* non-crystalline P–Se (10 at.% P and 90 at.% Se): r²SCAN (remark: a learned potential made the glass) static dielectric constant 9.95
* non-crystalline Al0.43B0.29Zr0.19Si0.09O1.64: r2SCAN+rVV10 (remark: a learned potential made the glass) density 3.202 g/cm³, Young's modulus 100 GPa, mean coordination of the cations 4.38, mean bond length 1.791 Å, formation energy -3.06 eV/atom